First-principles data

Compound; Space group; Functional; Debye temperature from elastic wave velocities [K]
trigonal BaBeSbH; P3m1, trigonal; PBEsol; 322.1
orthorhombic Li₃BiSe₄; Cmmm, orthorhombic; PBEsol; 237.8
monoclinic In₃BAsSb₃; Pm, monoclinic; MACE-MPA-0 (machine-learned potential); 175.1
tetragonal NiAg₂; I4/mmm, tetragonal; HSE06; 231.7